First-principles data

| formula | case | theory | total spin-up minus spin-down population of the F atoms [electrons] | total spin-up minus spin-down population of the Ga atoms [electrons] | total spin-up minus spin-down population of the Mn atoms [electrons] | total spin-up minus spin-down population of the N atoms [electrons] |
|---|---|---|---|---|---|---|
| GaN | F interstitial next to a Mn atom occupying a Ga lattice site, net charge 0, electron spin 3/2, roughly Cs local symmetry | PBEsol on HSE06 geometries | 0.02 | 0.11 | 2.81 | 0.07 |